Calculated properties

When the point defect W_i in sapphire (Al2O3) (charge state +1, total spin 1/2, approximate point group Ci (-1)) is calculated with r2SCAN on HSE06 geometries, the total spin-up minus spin-down population of the Al atoms is 0.04 electrons, the total spin-up minus spin-down population of the O atoms is 0.25 electrons and the total spin-up minus spin-down population of the W atoms is 0.71 electrons.
We ran HSE06 on Al on Si's site next to interstitial Co in diamond cubic Si (space group Fd-3m) (charge 0, spin 1, about C3v symmetry) and found that its total spin-up minus spin-down population of the Al atoms is 0.05 electrons, its total spin-up minus spin-down population of the Co atoms is 1.79 electrons and its total spin-up minus spin-down population of the Si atoms is 0.16 electrons.
When the (O_N + V_N) complex in w-AlN (spin-1/2 center with charge +1, near-Cs symmetry) is calculated with DD-PBE0 on HSE06 geometries, the total spin-up minus spin-down population of the Al atoms is 0.70 electrons, the total spin-up minus spin-down population of the N atoms is 0.23 electrons and the total spin-up minus spin-down population of the O atoms is 0.07 electrons.
We ran HSE06 on the point defect Al_Si in alpha-quartz SiO2 (q = +1, S = 1, approximate C2 symmetry) (remark: HSE06, which gave the structure, may spread the hole too far) and found that its total spin-up minus spin-down population of the Al atoms is -0.02 electrons, its total spin-up minus spin-down population of the O atoms is 2.06 electrons and its total spin-up minus spin-down population of the Si atoms is -0.04 electrons.